crystal & space group & system & functional & N(E) within ~0.4 eV of E$_F$ [states/eV per atom] \\
\hline
dhcp Pd & - & neutral $\mathrm{H_{i}}$, 36-atom supercell & PBEsol & 1.711 \\
InGaPSb & #160 & $\mathrm{Ge_{Ga}}$, site fraction 1/7 & LDA & 0.194 \\